DFT results

Formula; System; Method; Remark; Result
Cu(111) (clean surface); "(cyclopentadienyl)trimethoxohafnium adsorbed on a full inhibitor layer of butanethiol (bound by BuSH → C4H9S* + ½ H2; 6.1 per nm²), 1.48 nm² cell"; r2SCAN+rVV10; not checked against measurements; molecular adsorption energy (negative if bound) -0.42 eV
bare TiN(100); "reaction RuO4 → RuO3* + O* at a full inhibitor layer of diethyl sulfide (bound by Et2S → C2H5S* + C2H5*; 2.2 per nm²), less one molecule per cell,, 1.78 nm² cell, gas at 10 Pa"; transition-state theory on rev-vdW-DF2//r2SCAN+rVV10; "not checked against measurements; from a constrained structure, not a true saddle; no saddle was found; other bonds change too; with estimated vibrations"; "base-10 logarithm of the per-site net rate in s⁻¹ at 150 °C, assuming no competing reactions 4.3; base-10 logarithm of the per-site net rate in s⁻¹ at 250 °C, assuming no competing reactions 4.3; base-10 logarithm of the per-site net rate in s⁻¹ at 350 °C, assuming no competing reactions 4.2"
Mo(110) (clean surface); "reaction MoO2Br2 → MoOBr2* + O* at a full inhibitor layer of butanethiol (bound by BuSH → C4H9S* + ½ H2; 5.9 per nm²), 1.54 nm² cell"; rev-vdW-DF2//r2SCAN+rVV10; "not checked against measurements; from a constrained structure, not a true saddle; the inhibitors move aside, over an unknown barrier; the top may be a constrained point on the way into the layer"; "E_TS relative to the separated reactants 1.78 eV; increase in TS energy caused by the inhibitor, relative to the uninhibited surface, each at its best site 6.78 eV"
amorphous HfO2 with 6.7 OH/nm²; "reaction O-H* + MoO2Cl2 → O-MoO2Cl* + HCl at a full inhibitor layer of bis(dimethylamino)dimethylsilane (bound by SiMe2(NMe2)2 + H* → SiC4H12N* + C2H7N; 1.7 per nm²), 1.19 nm² cell, gas at 10 Pa"; transition-state theory on rev-vdW-DF2//r2SCAN+rVV10; "not checked against measurements; a structure isn't fully relaxed; from a constrained structure, not a true saddle; one patch of a glass that a learned potential made; with estimated vibrations"; "Arrhenius activation energy E_a with the adsorbed state as initial state, T = 400 °C 0.74 eV; log10[k(400 °C)/s⁻¹] for the adsorbed precursor state reacting 7.7; log10 of the rate constant of the reverse reaction in s⁻¹ at 400 °C 12.5; log10 of the reaction probability per surface collision at 400 °C -0.6"
amorphous SiO2 with 4.1 OH per nm²; "Mo(CO)6 adsorbed on a full inhibitor layer of (dimethylamino)dimethyl(octyl)silane (bound by SiMe2(nOct)(NMe2) + H* → SiC10H23* + C2H7N; 2.8 per nm²), 1.45 nm² cell, gas at 10 Pa"; transition-state theory on ωB97M-V//r2SCAN+rVV10; "not checked against measurements; one patch of a glass that a learned potential made; the slab has a lower form; with estimated vibrations"; log10 θ_eq of the intact molecule at 250 °C, neglecting reactions -5.3
amorphous Si2N2O with 1.7 NH2, 3.4 OH and 3.4 NH per nm²; "reaction N-H* + Ru(EtCp)2 → N-Ru(EtCp)* + EtCpH (Ru(EtCp)2 = bis(ethylcyclopentadienyl)ruthenium) at a full inhibitor layer of (dimethylamino)trimethylsilane (bound by SiMe3(NMe2) + H* → SiC3H9* + C2H7N; 2.5 per nm²), 1.18 nm² cell"; ωB97M-V//r2SCAN+rVV10; "not checked against measurements; a higher saddle may lie on the way; from a constrained structure, not a true saddle; its edge-sharing tetrahedra may be unusually reactive; one patch of a glass that a learned potential made; the slab has a lower form"; "E_TS relative to the separated reactants 2.85 eV; activation barrier from the adsorbed state 3.63 eV; increase in TS energy caused by the inhibitor, relative to the uninhibited surface, each at its best site 1.25 eV"
bare Ru(0001); "reaction TiBr4 → TiBr3* + Br* at a full inhibitor layer of aniline (bound by aniline → C6H6N* + ½ H2; 1.9 per nm²), 1.57 nm² cell"; r2SCAN+rVV10; "not checked against measurements; from a constrained structure, not a true saddle"; "E_TS relative to the separated reactants -3.95 eV; increase in TS energy caused by the inhibitor, relative to the uninhibited surface, each at its best site 0.39 eV"
amorphous MoO3 with 4.1 OH/nm² (model of the native oxide on Mo); "reaction Ru(EtCp)2 → C14H17Ru* + H* (by C-H scission; Ru(EtCp)2 = bis(ethylcyclopentadienyl)ruthenium) at a full inhibitor layer of ethanol (bound by EtOH + OH* → C2H5O* + H2O; 3.4 per nm²), less one molecule per cell,, 1.46 nm² cell"; optB88-vdW//r2SCAN+rVV10; "not checked against measurements; one patch of a glass that a learned potential made"; reaction energy with the products still adsorbed, referenced to the separated reactants -1.19 eV
bare cubic TaN(100), distorted; "reaction Hf(NMe2)4 → C8H23HfN4* + H* (by C-H scission, on the surface's metal atoms; Hf(NMe2)4 = tetrakis(dimethylamido)hafnium) at a full inhibitor layer of aniline (bound by aniline → C6H6N* + ½ H2; 3.9 per nm²), 1.54 nm² cell"; rev-vdW-DF2//r2SCAN+rVV10; "not checked against measurements; a product has no bond to the surface, and might desorb; its electronic state is in doubt; the ideal slab's distortion is peculiar to this cell"; reaction energy with the products still adsorbed, referenced to the separated reactants -0.09 eV
hydroxylated monoclinic ZrO2(-111), with 4.5 bridging OH per nm², carrying the product of Ru(dmbd)(CO)3 → Ru(dmbd)(CO)2* + CO; reaction Ru(dmbd)(CO)2* + H2 → RuH(CO)2(dmbd·H)*, 1.33 nm² cell; r2SCAN+rVV10; -; "bond distance of the new H-C bond in the final state 1.12 Å; bond distance of the new Ru-H bond in the final state 1.65 Å"
a-Si3N4 with an areal density of 4.3 per nm² for NH2 and 4.3 per nm² for NH; reaction N-H* + Ni(dmap)2 → N-Ni(dmap)* + Hdmap (Ni(dmap)2 = bis(1-dimethylamino-2-propoxo)nickel), 2.33 nm² cell; HSE06-D3(BJ)//r2SCAN+rVV10; "not checked against measurements; its edge-sharing tetrahedra may be unusually reactive; one patch of a glass that a learned potential made; the slab has a lower form"; "reaction energy from the separated reactants to the separated products 0.61 eV; E(separated products) − E(separated reactants), with the surface annealed 0.41 eV"
amorphous Al2O3 with 7.2 OH/nm²; "bis(acetylacetonato)dioxomolybdenum adsorbed on a full inhibitor layer of aniline (bound by aniline + OH* → C6H6N* + H2O; 4.5 per nm²), 1.11 nm² cell, gas at 10 Pa"; transition-state theory on HSE06-D3(BJ)//r2SCAN+rVV10; "not checked against measurements; crowded by its periodic images; one patch of a glass that a learned potential made; the slab has a lower form; with estimated vibrations"; log10 θ_eq of the intact molecule at 250 °C, neglecting reactions -6.8
(0001)-oriented hexagonal La2O3 with a hydroxyl-terminated surface carrying 10.0 OH sites per nm²; reaction O-H* + HfCp(NMe2)3 → O-Hf(C5H5)(NMe2)2* + HNMe2 (HfCp(NMe2)3 = (cyclopentadienyl)tris(dimethylamido)hafnium), 1.20 nm² cell; HSE06-D3(BJ)//r2SCAN+rVV10; "r2SCAN+rVV10 missed its lab check on barriers; the slab has a lower form; the surface has many forms, and lower ones may exist"; E_TS relative to the separated reactants -1.31 eV
Si(100)-(2×1), with one NH2 and one H on each dimer, and every NH2 on the same side of the row; "tricarbonyl(trimethylenemethane)ruthenium adsorbed on a full inhibitor layer of butanethiol (bound by BuSH + NH2* → C4H9S* + NH3; 3.4 per nm²), less one molecule per cell,, 1.18 nm² cell"; r2SCAN+rVV10; not checked against measurements; molecular adsorption energy (negative if bound) -0.60 eV
AlN(0001) with a mixed 3:1 NH2:NH3 termination, one group on every top Al atom; reaction Mo(PhEt)2 → Mo(PhEt)* + PhEt (Mo(PhEt)2 = bis(ethylbenzene)molybdenum), 1.00 nm² cell, gas at 10 Pa; transition-state theory on rev-vdW-DF2//r2SCAN+rVV10; "this method missed its lab check on sticking probabilities; a higher saddle may lie on the way; a lower path may exist; a structure isn't fully relaxed; an unconfirmed saddle; from a constrained structure, not a true saddle; the polar slab has an unscreened field"; "base-10 logarithm of the per-site net rate in s⁻¹ at 150 °C, assuming no competing reactions -14.7; base-10 logarithm of the per-site net rate in s⁻¹ at 250 °C, assuming no competing reactions -11.8; base-10 logarithm of the per-site net rate in s⁻¹ at 350 °C, assuming no competing reactions -9.9"
W(110) (clean surface); "triethylaluminium adsorbed on a full inhibitor layer of aniline (bound by aniline → C6H6N* + ½ H2; 2.7 per nm²), less one molecule per cell,, 1.48 nm² cell, gas at 10 Pa"; transition-state theory on r2SCAN+rVV10; "not checked against measurements; with estimated vibrations"; log10 θ_eq of the intact molecule at 250 °C, neglecting reactions 0.0